DFT results

LiMgHgP (space group F-43m) / PET-OMat-S (machine-learned potential) / average volume per atom 18.5 Å³/atom
BaAl2Te4 (space group P4/nbm) / LDA / formation energy -0.89 eV atom⁻¹
BaAl3Si (space group I4mm) / PBEsol+SOC / D(E) averaged from about 0.2 eV below to about 0.2 eV above EF 0.371 states/eV per atom
SrCaAuSb (space group F-43m) / r²SCAN / average volume per atom 28.5 Å³/atom
Cd2Zn4SeTe5 (space group P3m1) / PET-OMAD-S (machine-learned potential) / formation energy -0.40 eV atom⁻¹
NaAuH2 (space group R-3m) / PBEsol+D3 / formation energy -0.14 eV atom⁻¹
PbMg3TeSSe2 (space group Cm) / PBEsol / Debye temperature (elastic) 168.7 K
ZnY3N (space group Pm-3m) / r²SCAN (remark: without LO-TO splitting) / highest phonon wavenumber at q = 0 (without LO–TO splitting) 381 1/cm